Relaxed structures from a DFT study of interstitial Cu at the Sb core of the 30° Shockley partial in AlSb (F-43m)

They can include metastable forms and reference structures, such as a clean host or a free molecule. Learned potentials proposed many of the starting structures, and made any amorphous part.

The defect in the dipole's cell (Al288CuSb288, charge +1, net moment 0.2 μB), relaxed in r2SCAN:
577
Lattice="23.3494 -21.4254 1.0394 22.1577 21.4254 -0.9375 0 0 17.4789" pbc="T T T"
Sb 13.614 10.252 -0.404
Al 16.156 11.131 -0.267
Al 31.299 11.148 -0.328
Sb 18.729 6.682 -0.216
Sb 26.314 6.671 -0.181
Al 21.259 7.562 -0.18
Al 28.829 7.558 -0.238
Sb 21.231 10.238 -0.194
Sb 28.795 10.231 -0.242
Al 23.756 11.121 -0.188
Sb 16.184 13.814 -0.237
Al 18.723 14.697 -0.161
Al 26.28 14.681 -0.18
Al 18.796 4.008 -0.144
Al 26.39 3.999 -0.12
Sb 23.759 13.799 -0.148
Sb 18.792 17.375 -0.066
Sb 26.309 17.36 -0.094
Al 16.489 0.448 0.039
Al 24.007 0.436 0.034
Al 21.329 18.282 -0.039
Sb 13.996 -0.477 0.105
Al 14.113 -3.153 0.283
Al 29.274 -3.118 0.251
Sb 34.466 -3.91 0.414
Al 11.668 -6.782 0.508
Al 34.446 -6.614 0.521
Sb 11.652 -4.132 0.518
Sb 9.139 -7.62 0.647
Cu 9.334 -0.35 0.721
Al 6.666 -3.185 0.772
Al 37.024 -3.069 0.908
Sb 6.739 -0.485 0.959
Al 4.269 0.524 1.052
Sb 44.892 -0.462 1.169
Al 42.395 0.451 1.235
Sb 4.613 3.169 1.317
Sb 37.199 -0.411 1.374
Al 7.181 4.031 1.392
Sb 7.241 6.706 1.489
Al 37.581 4.078 1.615
Sb 37.625 6.738 1.657
Al 9.797 7.553 1.694
Sb 12.427 3.075 1.823
Sb 35.075 3.254 1.811
Al 32.59 7.619 1.805
Sb 32.571 10.279 1.831
Al 12.347 11.174 1.757
Al 14.962 4.001 1.949
Sb 14.91 6.68 1.864
Sb 30.097 6.679 1.938
Sb 17.43 10.246 1.931
Al 30.163 4.003 2.004
Sb 22.527 6.672 2.013
Al 17.447 7.567 1.955
Al 25.049 7.555 2.004
Sb 25.014 10.229 1.993
Al 19.964 11.129 1.988
Al 27.533 11.112 1.952
Sb 19.98 13.808 2.027
Sb 27.523 13.784 1.992
Al 22.508 14.698 2.046
Sb 32.746 -0.455 2.118
Sb 20.077 3.116 2.062
Sb 27.657 3.107 2.068
Al 22.6 3.999 2.077
Sb 22.563 17.377 2.139
Al 25.087 18.283 2.116
Sb 25.307 -0.458 2.214
Al 20.232 0.447 2.222
Al 27.818 0.435 2.178
Sb 17.72 -0.449 2.26
Al 12.772 0.453 2.284
Sb 20.401 -18.295 2.394
Al 22.919 -17.385 2.355
Sb 22.994 -14.711 2.44
Al 25.521 -13.816 2.449
Al 22.994 -6.686 2.444
Sb 22.932 -4.012 2.368
Al 17.87 -3.121 2.39
Al 25.454 -3.128 2.376
Al 17.975 -13.803 2.504
Sb 17.981 -11.134 2.53
Sb 25.549 -11.141 2.479
Al 28.082 -10.256 2.527
Al 20.497 -10.246 2.481
Sb 20.474 -7.573 2.46
Sb 28.076 -7.58 2.496
Al 15.42 -6.701 2.539
Sb 15.365 -4.025 2.478
Sb 30.567 -4.011 2.477
Al 33.093 -3.078 2.53
Al 30.609 -6.688 2.578
Al 35.058 0.715 2.623
Sb 33.169 -11.176 2.684
Al 12.936 -10.283 2.663
Sb 12.92 -7.619 2.69
Sb 35.717 -7.555 2.737
Al 10.397 -3.271 2.725
Al 7.877 -6.758 2.852
Sb 7.883 -4.094 2.934
Sb 10.49 -0.649 2.945
Al 38.266 -6.702 2.976
Sb 38.326 -4.022 3.069
Al 40.886 -3.145 3.165
Sb 3.089 -0.456 3.232
Al 8.129 0.482 3.172
Al 0.591 0.462 3.293
Sb 41.152 -0.476 3.401
Al 38.655 0.397 3.511
Sb 8.473 3.119 3.576
Sb 38.805 3.097 3.751
Al 11.067 3.915 3.94
Sb 11.071 6.619 3.912
Al 36.369 7.612 3.858
Al 33.872 4.178 4.005
Sb 33.832 6.816 3.997
Al 13.608 7.553 4.024
Sb 13.612 10.249 3.967
Al 31.31 11.131 4.039
Al 28.834 7.563 4.128
Sb 28.798 10.234 4.126
Al 16.151 11.135 4.105
Sb 16.174 13.82 4.136
Sb 16.264 3.111 4.171
Sb 31.43 3.105 4.177
Al 18.795 4.005 4.229
Al 26.39 3.996 4.247
Sb 18.726 6.679 4.155
Sb 26.32 6.67 4.186
Al 21.257 7.561 4.191
Sb 21.231 10.237 4.174
Al 23.756 11.123 4.182
Sb 23.763 13.801 4.22
Al 18.713 14.698 4.214
Al 26.284 14.692 4.19
Al 31.526 0.409 4.327
Sb 23.877 3.108 4.271
Sb 18.773 17.377 4.316
Sb 26.328 17.373 4.277
Al 21.308 18.282 4.336
Sb 21.532 -0.452 4.4
Sb 29.026 -0.461 4.408
Al 24.04 0.438 4.386
Sb 24.163 -18.286 4.536
Al 21.661 -3.123 4.542
Sb 13.97 -0.465 4.547
Al 16.473 0.449 4.45
Al 19.145 -17.397 4.593
Al 26.696 -17.374 4.556
Sb 26.781 -14.7 4.638
Al 21.734 -13.819 4.632
Sb 24.263 -7.577 4.637
Al 19.211 -6.689 4.645
Sb 19.149 -4.017 4.571
Sb 26.734 -4.021 4.583
Al 29.26 -3.124 4.627
Sb 19.217 -14.719 4.673
Al 29.323 -13.817 4.708
Sb 21.754 -11.142 4.663
Sb 29.361 -11.136 4.726
Al 16.722 -10.253 4.724
Al 24.278 -10.252 4.66
Sb 16.7 -7.584 4.708
Al 26.792 -6.695 4.667
Al 14.109 -3.142 4.669
Sb 14.216 -11.158 4.819
Al 31.903 -10.25 4.844
Sb 31.918 -7.556 4.787
Sb 34.484 -3.908 4.778
Al 11.656 -6.759 4.898
Al 34.452 -6.613 4.887
Sb 11.632 -4.091 4.927
Sb 9.139 -7.629 5.016
Al 6.688 -3.153 5.152
Al 35.113 0.715 5.24
Al 37.064 -3.102 5.257
Sb 6.852 -0.468 5.318
Al 4.367 0.473 5.419
Sb 44.827 -0.46 5.56
Al 42.326 0.451 5.639
Sb 37.43 -0.477 5.72
Sb 4.621 3.142 5.687
Al 7.18 4.022 5.759
Al 37.606 4.079 5.95
Sb 7.243 6.7 5.858
Sb 37.633 6.738 6.022
Sb 35.117 3.23 6.136
Al 9.795 7.553 6.06
Al 12.345 11.175 6.126
Sb 12.398 3.038 6.2
Sb 14.899 6.661 6.235
Al 32.583 7.623 6.21
Sb 32.57 10.279 6.216
Al 14.945 3.975 6.319
Al 30.152 4.006 6.342
Sb 30.09 6.68 6.308
Al 17.438 7.556 6.324
Sb 17.426 10.237 6.297
Al 27.533 11.108 6.322
Sb 20.089 3.118 6.429
Sb 27.648 3.106 6.438
Al 22.609 4.001 6.446
Sb 22.532 6.674 6.381
Al 25.053 7.555 6.371
Sb 25.014 10.228 6.362
Al 19.96 11.121 6.356
Sb 19.979 13.8 6.393
Sb 27.519 13.779 6.362
Al 22.506 14.694 6.412
Sb 32.96 -0.396 6.474
Sb 22.56 17.372 6.501
Al 25.08 18.285 6.477
Sb 17.8 -0.459 6.6
Sb 25.275 -0.461 6.601
Al 20.289 0.45 6.577
Al 27.776 0.434 6.577
Al 22.905 -17.383 6.73
Sb 22.928 -4.015 6.742
Al 25.449 -3.131 6.748
Sb 20.384 -18.295 6.769
Sb 22.988 -14.708 6.812
Al 25.515 -13.809 6.822
Sb 25.549 -11.133 6.85
Sb 20.473 -7.574 6.834
Al 22.993 -6.688 6.816
Sb 15.394 -4.045 6.832
Sb 30.591 -3.989 6.841
Al 17.893 -3.131 6.753
Al 12.677 0.411 6.753
Al 17.981 -13.802 6.87
Sb 17.983 -11.133 6.902
Al 20.498 -10.246 6.852
Al 28.084 -10.248 6.9
Sb 28.084 -7.568 6.866
Al 15.438 -6.718 6.902
Al 30.62 -6.671 6.945
Al 33.123 -3.045 6.888
Al 12.948 -10.321 7.019
Sb 12.949 -7.669 7.025
Sb 33.168 -11.177 7.053
Sb 35.712 -7.553 7.11
Al 7.873 -6.769 7.22
Al 10.387 -3.297 7.181
Sb 7.869 -4.107 7.313
Al 38.258 -6.698 7.357
Sb 38.306 -4.016 7.467
Al 40.863 -3.134 7.548
Sb 3.081 -0.455 7.566
Al 0.597 0.467 7.636
Al 8 0.481 7.573
Sb 10.376 -0.673 7.774
Sb 41.057 -0.456 7.82
Al 38.548 0.475 7.969
Sb 8.462 3.112 7.953
Sb 38.783 3.149 8.137
Al 36.371 7.597 8.23
Al 11.059 3.924 8.309
Al 33.869 4.052 8.35
Sb 11.067 6.625 8.28
Sb 13.612 10.25 8.334
Sb 33.857 6.722 8.357
Al 13.606 7.555 8.391
Al 31.299 11.136 8.409
Sb 16.28 3.114 8.533
Sb 31.393 3.13 8.536
Sb 18.732 6.685 8.522
Al 28.829 7.553 8.502
Sb 21.231 10.239 8.544
Sb 28.794 10.225 8.497
Al 16.154 11.13 8.472
Sb 16.181 13.812 8.502
Al 31.607 0.469 8.617
Sb 23.878 3.108 8.644
Al 18.805 4.012 8.593
Al 26.391 3.998 8.62
Sb 26.314 6.67 8.559
Al 21.262 7.564 8.559
Al 23.756 11.122 8.551
Sb 23.757 13.799 8.59
Al 18.719 14.696 8.579
Al 26.276 14.687 8.558
Sb 26.302 17.364 8.642
Sb 29.098 -0.452 8.744
Sb 18.786 17.374 8.675
Al 21.321 18.281 8.701
Sb 14.123 -0.492 8.835
Sb 21.517 -0.452 8.792
Al 24.022 0.437 8.775
Al 16.579 0.457 8.772
Sb 24.166 -18.284 8.9
Al 26.701 -17.375 8.913
Sb 19.148 -4.019 8.95
Al 21.659 -3.124 8.917
Al 19.141 -17.39 8.971
Sb 19.214 -14.712 9.047
Sb 26.782 -14.701 9.003
Al 21.732 -13.816 9.005
Sb 21.756 -11.139 9.034
Al 24.28 -10.248 9.032
Sb 24.267 -7.573 9.008
Al 19.208 -6.692 9.02
Al 26.796 -6.688 9.036
Sb 26.742 -4.012 8.951
Al 14.149 -3.173 9.024
Al 29.272 -3.118 8.99
Al 29.324 -13.825 9.076
Sb 29.361 -11.141 9.096
Al 16.716 -10.261 9.098
Sb 16.695 -7.59 9.087
Sb 14.207 -11.166 9.2
Al 31.9 -10.251 9.212
Sb 31.913 -7.557 9.157
Al 11.693 -6.877 9.237
Sb 11.719 -4.246 9.239
Sb 34.465 -3.91 9.154
Al 34.446 -6.613 9.26
Sb 9.141 -7.634 9.38
Al 6.649 -3.151 9.512
Al 37.025 -3.068 9.647
Sb 6.699 -0.459 9.693
Al 4.251 0.492 9.794
Sb 44.875 -0.462 9.917
Al 42.381 0.452 9.981
Sb 37.198 -0.409 10.113
Sb 4.609 3.148 10.058
Al 7.182 4.012 10.134
Sb 7.24 6.692 10.232
Al 37.58 4.078 10.359
Sb 37.624 6.737 10.406
Al 9.792 7.554 10.43
Sb 12.446 3.077 10.546
Al 32.589 7.615 10.545
Al 12.345 11.174 10.494
Sb 35.074 3.253 10.552
Sb 14.915 6.685 10.599
Sb 32.573 10.273 10.57
Sb 10.447 -0.678 10.722
Al 14.976 4.007 10.68
Al 30.162 4.001 10.745
Sb 30.097 6.676 10.678
Al 17.451 7.57 10.693
Al 25.051 7.557 10.744
Sb 17.431 10.248 10.669
Sb 25.016 10.231 10.732
Al 19.965 11.13 10.727
Al 27.535 11.113 10.689
Sb 27.526 13.785 10.724
Sb 20.084 3.118 10.8
Sb 27.656 3.107 10.809
Al 22.605 4.002 10.816
Sb 22.53 6.675 10.752
Sb 19.978 13.808 10.766
Al 22.506 14.696 10.784
Al 25.08 18.281 10.85
Sb 32.744 -0.456 10.858
Al 12.834 0.449 10.947
Al 27.818 0.435 10.922
Sb 22.558 17.375 10.878
Sb 17.764 -0.452 11.001
Sb 25.307 -0.457 10.962
Al 20.262 0.45 10.968
Sb 20.394 -18.294 11.135
Al 22.912 -17.382 11.096
Sb 22.933 -4.012 11.113
Al 17.89 -3.125 11.131
Al 25.455 -3.127 11.118
Sb 22.99 -14.708 11.181
Al 17.975 -13.804 11.247
Al 25.517 -13.814 11.191
Sb 25.547 -11.139 11.22
Al 20.497 -10.246 11.223
Sb 20.476 -7.574 11.206
Sb 28.074 -7.577 11.237
Al 22.995 -6.686 11.187
Sb 15.392 -4.039 11.218
Sb 30.566 -4.011 11.217
Sb 17.981 -11.134 11.275
Al 28.08 -10.253 11.268
Al 15.433 -6.714 11.279
Al 30.608 -6.687 11.318
Al 10.411 -3.293 11.349
Al 33.092 -3.079 11.27
Sb 33.167 -11.175 11.422
Al 12.946 -10.311 11.407
Sb 12.941 -7.655 11.432
Al 35.056 0.715 11.364
Sb 35.716 -7.555 11.476
Al 7.88 -6.76 11.58
Sb 7.893 -4.095 11.643
Al 38.265 -6.702 11.716
Sb 38.324 -4.021 11.81
Al 8.182 0.451 11.754
Al 40.885 -3.145 11.907
Sb 3.063 -0.461 11.974
Al 0.574 0.466 12.042
Sb 41.148 -0.476 12.149
Al 38.65 0.398 12.258
Sb 8.511 3.081 12.302
Sb 38.803 3.097 12.495
Sb 11.078 6.628 12.642
Al 36.368 7.616 12.608
Al 11.088 3.927 12.661
Al 33.872 4.179 12.746
Sb 33.832 6.818 12.739
Sb 13.614 10.254 12.704
Al 13.615 7.56 12.759
Al 16.154 11.139 12.843
Al 31.312 11.133 12.775
Sb 16.268 3.119 12.905
Sb 31.43 3.105 12.918
Sb 18.73 6.682 12.893
Sb 26.321 6.671 12.926
Al 21.26 7.563 12.93
Al 28.835 7.565 12.867
Sb 21.233 10.239 12.913
Sb 28.799 10.236 12.864
Al 23.759 11.125 12.92
Sb 16.176 13.823 12.876
Al 26.289 14.692 12.925
Sb 23.876 3.109 13.012
Al 18.8 4.007 12.965
Al 26.389 3.997 12.987
Sb 23.767 13.803 12.957
Al 18.716 14.7 12.954
Sb 26.335 17.373 13.006
Al 24.037 0.439 13.136
Al 31.525 0.41 13.069
Al 16.462 0.453 13.148
Sb 18.775 17.378 13.058
Al 21.312 18.282 13.077
Sb 13.959 -0.474 13.212
Sb 21.53 -0.45 13.158
Sb 29.025 -0.461 13.15
Sb 24.161 -18.284 13.274
Al 19.143 -17.396 13.336
Al 26.698 -17.377 13.285
Sb 19.15 -4.015 13.321
Sb 26.734 -4.02 13.326
Al 21.662 -3.122 13.288
Sb 19.216 -14.718 13.416
Sb 26.781 -14.703 13.377
Al 21.732 -13.818 13.374
Al 29.322 -13.818 13.443
Sb 21.754 -11.142 13.406
Al 24.277 -10.251 13.402
Sb 24.262 -7.576 13.38
Al 19.21 -6.688 13.39
Al 26.791 -6.693 13.408
Al 14.114 -3.149 13.389
Al 29.26 -3.123 13.368
Sb 29.361 -11.137 13.464
Al 16.721 -10.252 13.47
Sb 16.699 -7.582 13.458
Sb 31.918 -7.556 13.526
Sb 34.484 -3.909 13.518
Sb 14.214 -11.153 13.578
Al 31.903 -10.251 13.583
Al 11.651 -6.74 13.596
Al 34.452 -6.614 13.626
Sb 11.625 -4.064 13.583
Sb 9.139 -7.626 13.747
Al 6.702 -3.17 13.87
Al 37.064 -3.102 13.998
Sb 6.924 -0.48 13.967
Al 35.112 0.715 13.98
Al 4.407 0.469 14.115
Sb 44.829 -0.461 14.311
Al 42.326 0.451 14.388
Sb 4.636 3.136 14.413
Sb 37.426 -0.478 14.465
Al 7.196 4.013 14.471
Sb 7.25 6.693 14.586
Al 37.605 4.081 14.694
Sb 37.633 6.741 14.768
Al 9.801 7.551 14.796
Sb 12.426 3.099 14.927
Sb 35.117 3.232 14.876
Al 32.583 7.632 14.95
Al 12.346 11.175 14.865
Sb 14.911 6.685 14.972
Sb 30.092 6.685 15.048
Sb 17.433 10.247 15.037
Sb 32.569 10.29 14.957
Al 14.969 4.007 15.058
Al 30.152 4.009 15.082
Sb 22.53 6.673 15.121
Al 17.449 7.569 15.063
Al 25.052 7.555 15.11
Sb 25.014 10.228 15.101
Al 19.967 11.128 15.095
Al 27.533 11.108 15.06
Sb 19.986 13.806 15.132
Sb 27.52 13.779 15.098
Sb 32.961 -0.395 15.214
Sb 20.082 3.117 15.17
Sb 27.648 3.108 15.178
Al 22.604 3.999 15.187
Al 22.514 14.698 15.15
Sb 22.574 17.377 15.24
Al 25.1 18.284 15.213
Sb 25.275 -0.46 15.346
Sb 17.741 -0.449 15.342
Al 20.247 0.448 15.319
Al 27.775 0.436 15.32
Al 12.736 0.481 15.378
Sb 20.385 -18.295 15.509
Al 22.907 -17.385 15.468
Sb 22.927 -4.014 15.486
Al 17.875 -3.121 15.493
Al 25.448 -3.129 15.491
Sb 22.989 -14.71 15.552
Al 17.98 -13.8 15.613
Al 25.516 -13.809 15.56
Sb 17.982 -11.13 15.646
Sb 25.55 -11.133 15.589
Al 20.498 -10.244 15.594
Al 28.085 -10.247 15.638
Sb 20.472 -7.572 15.578
Sb 28.085 -7.568 15.606
Al 15.423 -6.704 15.642
Al 22.992 -6.687 15.558
Sb 15.373 -4.029 15.575
Sb 30.592 -3.989 15.581
Al 33.124 -3.044 15.628
Al 30.621 -6.672 15.685
Sb 33.17 -11.179 15.791
Al 12.935 -10.275 15.763
Sb 12.918 -7.61 15.767
Sb 35.713 -7.554 15.849
Al 10.382 -3.281 15.832
Sb 10.406 -0.647 15.918
Al 7.876 -6.773 15.956
Sb 7.875 -4.112 16.037
Al 38.259 -6.699 16.098
Sb 38.307 -4.016 16.207
Al 8.015 0.525 16.228
Al 40.865 -3.135 16.289
Sb 3.141 -0.454 16.289
Al 0.633 0.463 16.373
Sb 41.056 -0.458 16.564
Al 38.549 0.473 16.71
Sb 8.468 3.134 16.686
Sb 38.786 3.146 16.876
Sb 11.07 6.625 17.02
Al 36.366 7.613 16.968
Al 11.073 3.923 17.053
Al 33.87 4.056 17.09
Sb 33.857 6.727 17.096
Al 13.609 7.557 17.133
Sb 16.268 3.114 17.277
Sb 31.394 3.133 17.275
Al 31.609 0.471 17.356
Sb 23.875 3.108 17.384
Sb 21.497 -0.451 17.528
Sb 29.101 -0.451 17.483
Sb 24.175 -18.286 17.635
Al 26.709 -17.377 17.639
Al 19.144 -17.391 17.712
Sb 26.787 -14.703 17.738
Al 21.733 -13.817 17.745
Sb 24.269 -7.574 17.747
Sb 19.134 -4.012 17.688
Sb 26.745 -4.013 17.691
Al 21.648 -3.122 17.656
Sb 19.216 -14.714 17.786
Al 29.33 -13.826 17.805
Sb 21.758 -11.141 17.773
Sb 29.363 -11.143 17.831
Al 16.711 -10.252 17.837
Al 24.281 -10.249 17.771
Sb 16.684 -7.579 17.826
Al 19.198 -6.686 17.758
Al 26.797 -6.688 17.775
Sb 14.198 -11.143 17.935
Sb 31.914 -7.559 17.897
Al 31.903 -10.254 17.951
